We ran collision-limit rate theory on CCSD(T)//ωB97X-D3(BJ) on the protonolysis reaction InF3(g) + H2O2(g) → In(OOH)F2(g) + HF(g) (remark: the same calculation in ωB97M-V missed its lab check on rates; no saddle was found, and the real rate may be far lower) and found that its log10 of an upper bound on the rate constant in cm³ molecule⁻¹ s⁻¹ (100 °C, high-pressure limit) is -11.2, its log10 of an upper bound on the rate constant in cm³ molecule⁻¹ s⁻¹ (200 °C, high-pressure limit) is -10.8, its log10 of an upper bound on the rate constant in cm³ molecule⁻¹ s⁻¹ (300 °C, high-pressure limit) is -10.6 and its log10 of an upper bound on the rate constant in cm³ molecule⁻¹ s⁻¹ (400 °C, high-pressure limit) is -10.4.

We ran collision-limit rate theory on PW6B95-D3(BJ)//ωB97X-D3(BJ) on the protonolysis reaction Ti(NH2)F3(g) + NH3(g) → Ti(NH2)2F2(g) + HF(g) (remark: the same calculation in ωB97M-V missed its lab check on rates; no saddle was found, and the real rate may be far lower) and found that its log10 of an upper bound on the rate constant in cm³ molecule⁻¹ s⁻¹ (100 °C, high-pressure limit) is -23.4, its log10 of an upper bound on the rate constant in cm³ molecule⁻¹ s⁻¹ (200 °C, high-pressure limit) is -20.4, its log10 of an upper bound on the rate constant in cm³ molecule⁻¹ s⁻¹ (300 °C, high-pressure limit) is -18.4 and its log10 of an upper bound on the rate constant in cm³ molecule⁻¹ s⁻¹ (400 °C, high-pressure limit) is -16.9.

When the gas-phase ligand exchange MoH2(O)Cl2 + BH3 → MoH3(O)Cl + BH2Cl is calculated with collision-limit rate theory on PW6B95-D3(BJ)//ωB97X-D3(BJ) (remark: not checked against measurements; no saddle was found, and the real rate may be far lower; the pair may lose H2 instead), the log10 of an upper bound on the rate constant in cm³ molecule⁻¹ s⁻¹ (100 °C, high-pressure limit) is -9.2, the log10 of an upper bound on the rate constant in cm³ molecule⁻¹ s⁻¹ (200 °C, high-pressure limit) is -9.2, the log10 of an upper bound on the rate constant in cm³ molecule⁻¹ s⁻¹ (300 °C, high-pressure limit) is -9.1 and the log10 of an upper bound on the rate constant in cm³ molecule⁻¹ s⁻¹ (400 °C, high-pressure limit) is -9.1.

We ran collision-limit rate theory on r²SCAN-D4//ωB97X-D3(BJ) on the homogeneous gas reaction Hf(CH3O)4 + Br → Hf(CH3O)3(HCHO) + HBr (abstraction by Br) (remark: not checked against measurements; no saddle was found, and the real rate may be far lower) and found that its log10 of an upper bound on the rate constant in cm³ molecule⁻¹ s⁻¹ (100 °C, high-pressure limit) is -9.6, its log10 of an upper bound on the rate constant in cm³ molecule⁻¹ s⁻¹ (200 °C, high-pressure limit) is -9.5, its log10 of an upper bound on the rate constant in cm³ molecule⁻¹ s⁻¹ (300 °C, high-pressure limit) is -9.5 and its log10 of an upper bound on the rate constant in cm³ molecule⁻¹ s⁻¹ (400 °C, high-pressure limit) is -9.4.